First-principles data

| Compound | System | Theory | Remark | Mean bond length of surface fluorine with 2 cation neighbours [Å] | Average Bader charge of surface F_2c [e] | Mean bond length of surface fluorine with 3 cation neighbours [Å] | Average Bader charge of surface F_3c [e] | Mean bond length of surface fluorine with 5 cation neighbours [Å] | Average Bader charge of surface F_5c [e] |
|---|---|---|---|---|---|---|---|---|---|
| 6-cation-layer (01-11) free-standing slab of La2O3 in the hexagonal P-3m1 phase | indexed on a 3.9 × 3.9 × 6.1 Å cell, 2×1 supercell, 3 O per face each replaced by 2 F, per 55 Å² cell | r2SCAN+rVV10 | not checked against measurements | 2.37 | -0.80 | 2.53 | -0.82 | 2.71 | -0.83 |